| Compound | Space group | Case | Method | Remark | Isotropic part of the ⁷⁵As hyperfine interaction [MHz] | Axial component T of the As-75 hyperfine tensor (A∥ = a_iso + 2T) [MHz] |
|---|---|---|---|---|---|---|
| zinc-blende gallium arsenide | - | Va_Ga–As_Ga center, charge 0, spin 1/2, about C1 symmetry, nucleus: As with 3 Ga at 2.43 to 2.46 Å, with the most spin | HSE06 | probably depends on the cell's size; the isotropic part lacks core polarization; in a test radical the isotropic part was over 25% off the all-electron value | 378 | 162 |
| wurtzite gallium nitride | #186 | B_Ga–As_N center, charge +1, spin 1/2, about Cs symmetry, nucleus: As with 1 B at 2.22 Å and 3 Ga at 2.30 to 2.31 Å, part of the defect and with the most spin | PBEsol on HSE06 geometries | the isotropic part lacks core polarization; in a test radical the isotropic part was over 25% off the all-electron value | 117 | 130 |
| 4H-silicon carbide | - | Si_C–As_Si center, 4H polytype, charge 0, spin 1/2, on the hexagonal site of C and the quasi-cubic site of Si, about Cs symmetry, nucleus: As with 3 C at 1.97 to 1.98 Å and 1 Si at 2.21 Å, part of the defect and with the most spin | r2SCAN on HSE06 geometries | this charge is never the stable one; the isotropic part lacks core polarization; in a test radical the isotropic part was over 25% off the all-electron value | 1348 | 44.0 |
| rutile GeO2 | P42/mnm | As on Ge's site next to a vacancy of O, charge 0, spin 1/2, about Cs symmetry, nucleus: As with 5 O at 1.90 to 2.00 Å, part of the defect, 2.79 Å from the atom with the most spin | PBEsol on HSE06 geometries | this charge is never the stable one; the isotropic part lacks core polarization; in a test radical the isotropic part was over 25% off the all-electron value | 2119 | -3.18 |